a-InGaZnO4 (low density, 4.75 g/cc), O atom (bonded to 2 In and 1 Ga; 2.79 Å from the defect) at interstitial H (charge -1; as H on metal; nearest metals In at 1.8 Å, Ga at 3.0 Å, Ga at 3.0 Å, In at 3.0 Å and Zn at 3.1 Å) / HSE06 on r²SCAN geometries (remark: such values missed their lab check; a learned potential made the glass; usually not the lowest form at this charge) / C_Q (e²qQ/h) of ¹⁷O -3.37 MHz